Computed values

compound & space group & system & functional & remark & result \\
\hline
CaY$_{2}$InN & P4/mmm, tetragonal & - & HSE06 hybrid DFT & - & electronic DOS in a window of about ±0.4 eV centered on the Fermi energy 0.142 states/eV per atom; G$_{H}$ 67.02 GPa; E$_{VRH}$ 157.1 GPa; elastic stiffness constant C$_{11}$ 167.7 GPa; elastic stiffness constant C$_{12}$ 51.43 GPa; elastic stiffness constant C$_{13}$ 34.55 GPa \\
Ti$_{2}$Ta$_{5}$Nb & I4/mmm, tetragonal & - & r²SCAN+SOC & - & electronic DOS in a window of about ±0.4 eV centered on the Fermi energy 1.438 states/eV per atom \\
CaIn$_{2}$Bi & P4/mmm, tetragonal & neutral In on the Bi site (In$_\text{Bi}$), 32-atom supercell & r2SCAN meta-GGA & - & electronic DOS in a window of about ±0.4 eV centered on the Fermi energy 0.429 states/eV per atom \\
KSmS$_{2}$ & R-3m, rhombohedral & - & DFT (PBEsol) & - & electronic DOS in a window of about ±0.4 eV centered on the Fermi energy 1.830 states/eV per atom; spin polarization near the Fermi level 99.86 %; max. atomic spin moment m$_{s}$ 5.229 μ_B \\
Ni$_{7}$Ge$_{4}$ & P-6m2, hexagonal & neutral vacancy on the Ge sublattice (V$_\text{Ge}$) (10-fold site), 33-atom supercell & HSE06 hybrid DFT & - & electronic DOS in a window of about ±0.4 eV centered on the Fermi energy 0.382 states/eV per atom \\
La$_{2}$InBi$_{5}$ & Cmmm, orthorhombic & In-site Sn (Sn$_\text{In}$), 1/4 substitution & DFT (PBEsol) & - & electronic DOS in a window of about ±0.4 eV centered on the Fermi energy 0.576 states/eV per atom \\
BaAu$_{3}$Ga$_{2}$ & P6/mmm, hexagonal & neutral vacancy on the Au sublattice (V$_\text{Au}$), 36-atom supercell & HISS & - & electronic DOS in a window of about ±0.4 eV centered on the Fermi energy 0.396 states/eV per atom \\
Mo$_{5}$Ge$_{3}$C & P6$_{3}$/mcm, hexagonal & C-site N (N$_\text{C}$), 1/4 substitution & r2SCAN meta-GGA & - & electronic DOS in a window of about ±0.4 eV centered on the Fermi energy 0.686 states/eV per atom \\
V$_{2}$Mo$_{2}$Al$_{3}$ & R-3m, rhombohedral & neutral vacancy on the vanadium sublattice (v$_\text{V}$), 28-atom supercell & TM & - & electronic DOS in a window of about ±0.4 eV centered on the Fermi energy 0.598 states/eV per atom \\
V$_{7}$Ge & Pm-3, cubic & Ge-site In (In$_\text{Ge}$), 1/4 substitution & HSE12s & - & electronic DOS in a window of about ±0.4 eV centered on the Fermi energy 0.764 states/eV per atom \\
Sr$_{2}$Mg$_{3}$GaSn$_{4}$ & P-4m2, tetragonal & neutral Ga on the Sn site (Ga$_\text{Sn}$) (site 2 of 3), 30-atom supercell & MGGAC & doubtful & electronic DOS in a window of about ±0.4 eV centered on the Fermi energy 0.217 states/eV per atom \\
Hf2Ge & I4/mcm & Ga substituting for Ge, 1 in 8 & SG4 & - & electronic DOS in a window of about ±0.4 eV centered on the Fermi energy 0.508 states/eV per atom \\
Nb$_{2}$V$_{3}$Fe & R-3m, rhombohedral & Fe-site Mo (Mo$_\text{Fe}$), 1/4 substitution & MS-B86bl & - & electronic DOS in a window of about ±0.4 eV centered on the Fermi energy 0.866 states/eV per atom \\
Pt$_{6}$CuIn & P4/mmm, tetragonal & - & r2SCAN meta-GGA & doubtful: the average over energy may be far from the value at the Fermi level itself, and can even change the other way & electronic DOS in a window of about ±0.4 eV centered on the Fermi energy 0.791 states/eV per atom \\
Sc5Si3 & P63/mcm & Ge substituting for Sc (8-fold site), 1 in 20 & r²SCAN+SOC & - & electronic DOS in a window of about ±0.4 eV centered on the Fermi energy 0.601 states/eV per atom \\
Ti$_{5}$MoCo$_{4}$ & P4/mmm, tetragonal & neutral vacancy on the Ti sublattice (V$_\text{Ti}$) (site 2 of 3), 40-atom supercell & HSE06 hybrid DFT & - & electronic DOS in a window of about ±0.4 eV centered on the Fermi energy 0.653 states/eV per atom \\
Zr$_{4}$AsS$_{5}$ & C2/m, monoclinic & - & TM & - & electronic DOS in a window of about ±0.4 eV centered on the Fermi energy 0.428 states/eV per atom \\
Hf$_{3}$Zr$_{2}$Nb$_{2}$N$_{7}$ & R3m, rhombohedral & Hf-site Sn (Sn$_\text{Hf}$) (site 2 of 3), Sn doping level: 11.1% & DFT (PBEsol) & doubtful: the cells may differ in a second way, such as a distortion that only some of them made, so their differences needn't come from the stated change & electronic DOS in a window of about ±0.4 eV centered on the Fermi energy 0.330 states/eV per atom \\
Bi2Te3-type indium(III) telluride & R-3m, rhombohedral & In-site Cd (Cd$_\text{In}$), 1/14 substitution & HISS & - & electronic DOS in a window of about ±0.4 eV centered on the Fermi energy 0.221 states/eV per atom \\
Sr$_{2}$TiPd$_{3}$As$_{4}$ & P-4m2, tetragonal & Sr-site Ba (Ba$_\text{Sr}$), Ba doping level: 25% & r2SCAN meta-GGA & - & electronic DOS in a window of about ±0.4 eV centered on the Fermi energy 0.475 states/eV per atom \\
Ir7Pt & Fm-3m & neutral Ir vacancy (next to 12 Ir), 32-atom cell & DFT-LDA & - & electronic DOS in a window of about ±0.4 eV centered on the Fermi energy 1.089 states/eV per atom \\
TiRu$_{5}$Si$_{4}$ & P4/mmm, tetragonal & Si-site Bi (Bi$_\text{Si}$) (site 2 of 2), 1/16 substitution & optPBE-vdW & - & electronic DOS in a window of about ±0.4 eV centered on the Fermi energy 0.330 states/eV per atom \\
Y$_{3}$GaO & Pm-3m, cubic & - & OFR2 & - & electronic DOS in a window of about ±0.4 eV centered on the Fermi energy 0.601 states/eV per atom \\
Co$_{3}$NiMn$_{4}$ & Im-3m, cubic & - & r2SCAN meta-GGA & - & electronic DOS in a window of about ±0.4 eV centered on the Fermi energy 0.657 states/eV per atom; spin polarization near the Fermi level 64.07 %; max. atomic spin moment m$_{s}$ 3.300 μ_B \\